Calculated properties

When HfPo [Fm-3m] is calculated with PET-MAD-S 1.6 (machine-learned potential) (remark: without LO-TO splitting), the highest phonon wavenumber at q = 0 (without LO–TO splitting) is 125 cm-1.